At the SOGGA level, a neutral nickel antisite on the ruthenium site in Al4NiPt2Ru [I4/mmm] (32-atom cell) shows an electronic DOS in a window of about ±0.4 eV centered on the Fermi energy of 0.388 states/eV per atom.